First-principles data

| Formula | Case | Method | ΔE_sub [eV] |
|---|---|---|---|
| B2 ruthenium aluminide | point defect Pd_Ru, on 1 of 16 sublattice sites | r2SCAN | -0.98 |